- V3C2Si (space group #194), neutral C monovacancy (v_C), 48-atom cell, μ_i = μ_i(pure element): PET-MAD-S 1.6 (machine-learned potential) formation energy 1.1 eV
- Nb3MoN4 (space group #187), neutral Mo monovacancy (VMo), 32-atom cell, μ_i = μ_i(pure element): r²SCAN+SOC formation energy -0.4 eV
- Fr3As (space group #194), neutral H interstitial (H_i), 24-atom cell, μ_i = μ_i(pure element): GGA-PBEsol formation energy 0.2 eV
- Tl2Cu2GeTe4 (space group #42), neutral Te monovacancy (VTe) (site 2 of 2), 36-atom cell, μ_i = μ_i(pure element): r²SCAN+SOC (remark: doubtful: it includes the strain energy of another functional's geometry) formation energy 1.4 eV
- In3GaTeS3 (space group Pm), neutral In-on-Ga antisite, 32-atom cell, from the pure elements: HSE (remark: doubtful: it includes the strain energy of another functional's geometry) formation energy -0.1 eV
- CaMgAl4 (space group #216), neutral antisite Al on the Mg sublattice (AlMg), 48-atom cell, μ_i = μ_i(pure element): r²SCAN (remark: doubtful) formation energy 0.8 eV
- RuRh5Pd2 (space group #139), neutral antisite Rh on the Pd sublattice (RhPd), 32-atom cell, μ_i = μ_i(pure element): GGA-PBEsol formation energy 0.0 eV
- Mg5Pd4In4 (space group #2), neutral antisite Pd on the In sublattice (PdIn), 26-atom cell, μ_i = μ_i(pure element): PET-OMat-S (machine-learned potential) (remark: doubtful: it relaxed to a cell whose proportions differ from the given one's by over 8%) formation energy -0.4 eV
- Gd2NCl3 (space group #60), neutral Cl monovacancy (VCl) (8-fold site), 24-atom cell, μ_i = μ_i(pure element): SevenNet-l3i5 (machine-learned potential) formation energy 3.3 eV
- Ba4Ga3Ge (space group #25), neutral Ba monovacancy (VBa) (next to 8 Ba, 3 Ga and 4 Ge), 32-atom cell, μ_i = μ_i(pure element): PET-MAD-S 1.6 (machine-learned potential) formation energy 2.2 eV
- NbCl2I2 (space group #71), neutral antisite I on the Cl sublattice (ICl), 40-atom cell, μ_i = μ_i(pure element): PET-OMat-S+D3(BJ) (machine-learned potential) formation energy 1.1 eV
- MgYPd5P2 (space group #123), neutral O interstitial (O_i), 36-atom cell, μ_i = μ_i(pure element): r²SCAN+rVV10 formation energy -0.6 eV
- Mg2Pt9Sn (space group #123), neutral Pt monovacancy (VPt) (site 3 of 4), 24-atom cell, μ_i = μ_i(pure element): vdW-DF-cx (remark: doubtful: it includes the strain energy of another functional's geometry) formation energy 2.3 eV
- MgZrAu6 (space group C2/m), neutral Au vacancy (next to 8 Au, 2 Mg and 2 Zr), 32-atom cell, from the pure elements: r²SCAN+SOC (remark: doubtful: it includes the strain energy of another functional's geometry) formation energy 1.1 eV
- Pd2Ni12Ge7 (space group P-6), neutral Ge vacancy (site 1 of 3), 42-atom cell, from the pure elements: GGA-PBEsol formation energy 2.9 eV
- Mo2VO6 (space group P42/mnm), neutral O vacancy (site 1 of 2), 36-atom cell, from the pure elements: GAM (remark: doubtful: it includes the strain energy of another functional's geometry) formation energy 4.1 eV
- NiAu2Zn (space group P4/mmm), neutral Ni-on-Au antisite, 32-atom cell, from the pure elements: PET-OMat-S (machine-learned potential) formation energy 0.2 eV
- In3Ga4AlN8 (space group Pm), neutral In interstitial, 32-atom cell, from the pure elements: r²SCAN formation energy 6.7 eV
- FrRb3Te2 (space group #115), neutral Te monovacancy (VTe), 24-atom cell, μ_i = μ_i(pure element): HSE (remark: doubtful: it includes the strain energy of another functional's geometry) formation energy 3.8 eV
- CsCrTe2 (space group #160), neutral Te monovacancy (VTe) (site 1 of 2), 28-atom cell, μ_i = μ_i(pure element): r²SCAN formation energy 2.2 eV
- ZrRh3Ge2 (space group #194), neutral O interstitial (O_i), 36-atom cell, μ_i = μ_i(pure element): r²SCAN formation energy -1.5 eV
- Fe3Al (triiron aluminide) (space group #225), neutral O interstitial (O_i), in the aluminum-rich limit, using a cell of 32 atoms: r²SCAN formation energy -1.5 eV
- Ti5NbCN5 (space group #156), neutral antisite C on the N sublattice (CN) (site 1 of 5), 48-atom cell, μ_i = μ_i(pure element): PET-MAD-S 1.6 (machine-learned potential) formation energy 1.6 eV
- CaRh3Sn2 (space group #183), neutral Ca monovacancy (VCa), 36-atom cell, μ_i = μ_i(pure element): GGA-PBEsol formation energy 3.7 eV